Q: What does DFT (PBE) give for the D023 Al3Hf(100) surface (3.9 Å slab)?
A: The electron work function is 4.10 eV.